Computed values

Compound  System  Functional  Remark  Result
surface decomposition of SiHBr₃* to SiHBr₂* + Br* on the Si termination of TiSi₂(111) in the C54 phase  -  r2SCAN+rVV10//rev-vdW-DF2  not checked against measurements  energy change of the surface reaction, each species adsorbed on its own -0.73 eV
clean Cu(111) surface  reaction Ru(chd)(CO)3 → Ru(chd)(CO)2* + CO* (Ru(chd)(CO)3 = tricarbonyl(1,3-cyclohexadiene)ruthenium), A = 0.88 nm² per cell  optB88-vdW//r2SCAN+rVV10  not checked against measurements  final-state energy with products adsorbed, relative to reactants at infinite separation -1.22 eV
dissociation of adsorbed MoO₂ into adsorbed MoO and O on Mo(110)  -  optB88-vdW//rev-vdW-DF2  this method puts whole depositions too far uphill  energy change of the surface reaction, each species adsorbed on its own -0.01 eV
CCHCHCHC* + O* -> CCHCHCC* + OH* on Ru (101̄5)  -  rev-vdW-DF2  not checked against measurements  energy change of the surface reaction, each species adsorbed on its own 0.55 eV
amorphous SiO2 with 4.1 OH per nm²  reaction [C4H9O3P]H* + Ru(EtCp)(dmpd) → [C4H9O3P]Ru(EtCp)* + Hdmpd (Ru(EtCp)(dmpd) = (2,4-dimethylpentadienyl)(ethylcyclopentadienyl)ruthenium) at a full inhibitor layer of butylphosphonic acid (bound by BuPO3H2 + OH* → PC4H10O3* + H2O; 3.4 per nm²), 1.45 nm² cell  ωB97M-V//r2SCAN+rVV10  not checked against measurements; one patch of a glass that a learned potential made; the separated products may be too high; the slab has a lower form  reaction energy between isolated reactants and isolated products 0.81 eV
the reaction WO2Cl2* + Al* → WO2Cl* + AlCl* on W(110)  -  rev-vdW-DF2  this method puts whole depositions too far uphill; a pose with a barely broken bond is lower  energy change of the surface reaction, each species adsorbed on its own -0.51 eV
amorphous HfO2 with 6.7 OH per nm²  reaction O-H* + HfI4 → O-HfI3* + HI at a full inhibitor layer of bis(dimethylamino)dimethylsilane (bound by SiMe2(NMe2)2 + H* → SiC4H12N* + C2H7N; 1.7 per nm²), 1.19 nm² cell  optB88-vdW//r2SCAN+rVV10  not checked against measurements; one patch of a glass that a learned potential made; other bonds change too  final-state energy with products adsorbed, relative to reactants at infinite separation -2.65 eV
the reaction CH3CH2CH2* → CH3CH2CH* + H* on N/Ti-terminated TiN(100)  -  RPBE//rev-vdW-DF2  not checked against measurements  energy change of the surface reaction, each species adsorbed on its own 1.64 eV
CH₃NH₂* dissociation into CH₃* and NH₂* on the Co/Si-terminated CoSi₂(110) surface  -  optB88-vdW//rev-vdW-DF2  not checked against measurements  energy change of the surface reaction, each species adsorbed on its own -0.71 eV
dissociation of adsorbed CH₂CH₂CH₂C into adsorbed CHCH₂CH₂C and H on Ir(211)  -  rev-vdW-DF2  not checked against measurements  energy change of the surface reaction, each species adsorbed on its own -0.41 eV
SiH₂I_ad → SiHI_ad + H_ad on IrSi (011) (Si-terminated, axes b < a < c)  -  r2SCAN+rVV10//rev-vdW-DF2  not checked against measurements  energy change of the surface reaction, each species adsorbed on its own -0.35 eV
a-Al₂O₃ with an OH site density of 7.2 sites/nm²  reaction O-H* + Hf(NMe2)4 → O-Hf(NMe2)3* + HNMe2 (Hf(NMe2)4 = tetrakis(dimethylamido)hafnium) at a full inhibitor layer of acetylacetone (enol) (bound by Hacac + OH* → C5H7O2* + H2O; 3.6 per nm²), less one molecule per cell,, A = 1.11 nm² per cell  HSE06-D3(BJ)//r2SCAN+rVV10  not checked against measurements; one patch of a glass that a learned potential made; the slab has a lower form  final-state energy with products adsorbed, relative to reactants at infinite separation 0.47 eV
Cu₂O(100) slab with 5.6 bridge-bonded OH per nm² (native Cu oxide model)  reaction Mo(NtBu)2(NMe2)2 → Mo(NtBu)2(NMe2)* + NMe2* (with further changes of bonds; Mo(NtBu)2(NMe2)2 = bis(tert-butylimido)bis(dimethylamido)molybdenum), A = 1.43 nm² per cell  rev-vdW-DF2//r2SCAN+rVV10  not checked against measurements; other bonds change too  energy of the adsorbed products relative to the separated reactants, with surface annealing -1.51 eV
reaction Mo((CH3)3CN)2(CH3NCH2)(N(CH3)2)* → Mo((CH3)3CN)2(N(CH3)2)* + CH3NCH2* on Si-terminated Mo3Si(110)  -  optB88-vdW//rev-vdW-DF2  this method puts whole depositions too far uphill  energy change of the surface reaction, each species adsorbed on its own -0.61 eV
amorphous SiC:H with a hydrogen content of 42 at.% (simulation cell Si₄₀C₄₄H₆₀)  reaction Si-CH3 + H2 → Si-H + CH4 of one molecule with one Si-CH3 bond, for cleavage of one typical Si–C bond of length 1.88 Å, Si center bound to 4 C, departing C bound to 3 H and 1 Si, angles at C of 109°, 112° and 113° to the bond  r2SCAN on r2SCAN+rVV10 geometries  the same calculation in r2SCAN+rVV10 missed its lab check on reaction energies; the glass is a bond-switching model  reaction energy ΔE (from the isolated molecule and bare glass, byproduct released as gas, negative if favorable) -0.32 eV
β-phase Si₃N₄ (0001) facet with areal densities [Si-H] = 6.0 nm⁻² and [NH] = 6.0 nm⁻²  reaction N-H* + HfCl4 → N-HfCl3* + HCl, A = 1.50 nm² per cell  rev-vdW-DF2//r2SCAN+rVV10  not checked against measurements  reaction energy between isolated reactants and isolated products 0.33 eV
otherwise H-terminated Si(110)  reaction SiCl3* + H* → SiCl2* + HCl(g) (elimination from an adsorbed fragment; the group's Cl leaves with the other site's H, and its Si atom bonds to that site) at two bonded surface atoms (Ge-SiCl3 and Ge-H), in-plane supercell area of 1.25 nm²  HSE06-D3(BJ)//r2SCAN+rVV10 with a ωB97M-V cluster correction  not checked against measurements  reaction energy to the separated products 2.53 eV; reaction energy (to the adsorbed products, before desorption) 2.36 eV; desorption energy of the gas-phase product 0.18 eV
SiCl₃CH₃ dissociation into CH₃ and SiCl₃ on the Si-terminated (011) surface of MnP-type RhSi (lattice axes b < a < c)  -  rev-vdW-DF2  not checked against measurements  energy change of the surface reaction, each species adsorbed on its own -0.93 eV
the reaction B2* → 2 B* on Ni-terminated δ-Ni2Si(100) (axes b < a < c)  -  r2SCAN+rVV10//rev-vdW-DF2  not checked against measurements  energy change of the surface reaction, each species adsorbed on its own 0.23 eV
CH₃C(CH₂)(CH₃)N* decomposition to CH₃C(CH₂)CH₃* + N* on the N termination of ε-TaN(101̄1)  -  rev-vdW-DF2  not checked against measurements  energy change of the surface reaction, each species adsorbed on its own -0.39 eV
PH₂_ad → PH_ad + H_ad on PtSi (011) (Si-terminated, axes b < a < c)  -  optB88-vdW//rev-vdW-DF2  not checked against measurements  energy change of the surface reaction, each species adsorbed on its own -0.18 eV
reaction Ti(CH3NCH2)(N(CH3)2)Cl2* → Ti(N(CH3)2)Cl2* + CH3NCH2* on Al-terminated γ-TiAl(110)  -  r2SCAN+rVV10//rev-vdW-DF2  this method puts whole depositions too far uphill; the slab's lower magnetic state isn't used  energy change of the surface reaction, each species adsorbed on its own 0.15 eV
surface reaction Al(CH₃)₃Cl(ads) + Rh(CO)₂(ads) → Al(CH₃)₂Cl(ads) + Rh(CH₃)(CO)₂(ads) on Rh(211)  -  r2SCAN+rVV10//rev-vdW-DF2  this method puts whole depositions too far uphill; a pose with a barely broken bond is lower; the slab's lower magnetic state isn't used  energy change of the surface reaction, each species adsorbed on its own -1.43 eV
decomposition of SiClF₃* into SiF₃* and Cl* over the Mo/Si-terminated (110) facet of MoSi₂ in its tetragonal phase  -  rev-vdW-DF2  not checked against measurements  energy change of the surface reaction, each species adsorbed on its own -1.23 eV
surface decomposition of SiBr₃* to SiBr₂* + Br* on the Si termination of TaSi₂(101̄2)  -  r2SCAN+rVV10//rev-vdW-DF2  not checked against measurements  energy change of the surface reaction, each species adsorbed on its own -0.39 eV
elementary step Al(CH₃CH(CH₂)CH₃)2I* → Al(CH₃CH(CH₂)CH₃)2* + I* over the Al–Sc-terminated (111) surface of Al₃Sc  -  RPBE//rev-vdW-DF2  this method puts whole depositions too far uphill; an adsorbate has partly split  energy change of the surface reaction, each species adsorbed on its own -0.35 eV
the reaction Al(N(CH3)2)(Me-amd)* → Al(N(CH3)2)* + Me-amd* on Al-terminated θ-CuAl2(001)  Me-amd: N,N'-dimethylacetamidinate  RPBE//rev-vdW-DF2  this method puts whole depositions too far uphill  energy change of the surface reaction, each species adsorbed on its own -0.67 eV
otherwise bare Ge(001)-(2×1)  reaction PH2* → PH* + H* (decomposition of an adsorbed fragment; the group's H moves to a surface Ge atom that is bonded to its site, and its P atom bonds to a surface Ge atom that is bonded to its site) at neighbouring atoms of two dimers in one row (Ge-PH2 and Ge-H), A = 2.56 nm² per surface cell  RPBE//r2SCAN+rVV10  not checked against measurements  energy of reaction 0.10 eV
Co(0001) with 1.2 Cl per nm² on its terrace  etch step *CoCl + *Cl → CoCl2(g) (the Co is an adatom, and takes Cl from the terrace), 0.84 nm² cell  rev-vdW-DF2//r2SCAN+rVV10  not checked against measurements  energy change of the surface reaction up to the adsorbed products, without desorption 0.07 eV
fragmentation of the adsorbed aluminum amidinate Al(Me-amd)(C₂H₅) into Al(Me-amd)* + C₂H₅* on IrAl(110) terminated by a layer of aluminum and iridium atoms  Me-amd: N,N'-dimethylacetamidinate  rev-vdW-DF2  this method puts whole depositions too far uphill  energy change of the surface reaction, each species adsorbed on its own -0.22 eV
otherwise H-covered Si(001)-2×1 under +1.5% in-plane strain  reaction Cl* + H* → HCl(g) (recombinative desorption) at neighbouring atoms of two dimers in one row (Si-Cl and Si-H), A = 2.44 nm² per surface cell  HSE06-D3(BJ)//r2SCAN+rVV10  not checked against measurements  reaction energy to the separated products 3.12 eV; pre-desorption reaction energy (to adsorbed products) 2.87 eV; desorption energy of the gaseous product 0.26 eV
reaction H2* + I* → HI* + H* on Mo/N-terminated β-Mo2N(001)  -  RPBE//rev-vdW-DF2  not checked against measurements  energy change of the surface reaction, each species adsorbed on its own 1.91 eV